Simulation summary

Q: What does HSE06 give for Al-site Zr (ZrAl) in AlGa3P4 in P-43m (ordered alloy) (remark: less sure for a partly filled d or f shell; this method missed its lab check)?
A: The transition level above valence band (+1/0) is 1.43 eV, the transition level below conduction band (+1/0) is 0.86 eV, the transition level above valence band (0/-1) is 2.11 eV and the transition level below conduction band (0/-1) is 0.18 eV.

Q: What does G0W0@r2SCAN + r2SCAN relaxation energies give for Mg-site Pt (PtMg) in ZnMgO2 in Pmc21 (ordered alloy) (remark: spin-orbit coupling matters here, and is left out; less sure for a partly filled d or f shell; a charge may not be stable; the host's gap may be too narrow; a doubtful quasiparticle; not converged with the cell's size; not checked against measurements)?
A: The transition level above valence band (-1/-2) is 4.04 eV.